Simulation summary

According to r²SCAN, a Ga atom (bonded to 4 O; 2.76 Å from the defect) at an O vacancy (charge +2; the missing O was bonded to 3 Ga; nearest metals Ga at 2.2 Å, Ga at 2.4 Å, Ga at 2.5 Å, Ga at 2.5 Å and Ga at 2.8 Å) in amorphous Ga-Zn oxide (Ga:Zn = 5:1) (remark: not checked against measurements; a learned potential made the glass; includes a lasting rearrangement of the glass; without the cell's charged background, about 0.2 eV higher per unit of positive charge; with the core hole its sign may differ) has an initial-state Ga 1s binding energy relative to the average for gallium in the defect-free film of -0.05 eV and a Ga 1s binding energy shift in the initial-state approximation, relative to the same atom without the defect of -0.02 eV.